DFT results

## Li2Ni3TeO8 in C2/m
r²SCAN+U results
net moment: 0.00 μB/atom

## KCo5Se8 in C2/m
r²SCAN results
mean Bader basin volume (K): 21.5 Å³
mean Bader basin volume (Co): 10.3 Å³
mean Bader basin volume (Se): 23.8 Å³

## YZn in Pnma
r²SCAN results
plasma frequency: 2.92 eV
rms Fermi velocity: 3.44 ×10⁵ m/s
resistivity times mean free path: 20.9 ×10⁻¹⁶ Ω m²
lowest plasma frequency: 2.35 eV
highest plasma frequency: 3.51 eV
resistivity times mean free path along best axis: 15.1 ×10⁻¹⁶ Ω m²

## silicon monotelluride (SiTe) in Cmc21
r²SCAN+rVV10 results
nearest neighbours (Si–Si): 2.37 Å
nearest neighbours (Si–Te): 2.54 Å

## La2ScSn in P4/mmm
r²SCAN results
interband ε2 (3 eV): 12
interband ε2 (5 eV): 7.7

## TaRu4Ga3 in I4/mmm
r²SCAN results
states at the Fermi level per eV per atom of its element (Ta 5d): 0.18
states at the Fermi level per eV per atom of its element (Ru 4d): 0.72
states at the Fermi level per eV per atom of its element (Ga 4s): 0.021
states at the Fermi level per eV per atom of its element (Ga 4p): 0.11

## Sr2AuAs in R-3m
r²SCAN+rVV10 results
electron density of states mass: 0.57 m_e
effective density of conduction states at 300 K: 1.1e+19 per cm³
distance to the next conduction band: 1.29 eV
hole mass: 0.90 m_e
hole density of states mass: 1.0 m_e
effective density of valence states at 300 K: 2.6e+19 per cm³

## BaNi3Cu2 in P6/mmm
r²SCAN results
nearest neighbours (Ni–Cu): 2.47 Å
nearest neighbours (Ba–Cu): 3.01 Å